Computed values

Within PBE, PtCuAl4 in P4/mmm is found to have a lowest optical phonon at the zone centre (negative if imaginary) of 107.3 cm⁻¹.
Within PBE, WIrO4 in P21/c is found to have a lowest optical phonon at the zone centre (negative if imaginary) of -151.9 cm⁻¹.
Within PET-OMat-S (machine-learned potential), GdYGe2 in Amm2 is found to have a lowest optical phonon at the zone centre (negative if imaginary) of 87.55 cm⁻¹.
Within PBE, SnSi₅ in P3m1 is found to have a lowest optical phonon at the zone centre (negative if imaginary) of 66.74 cm⁻¹.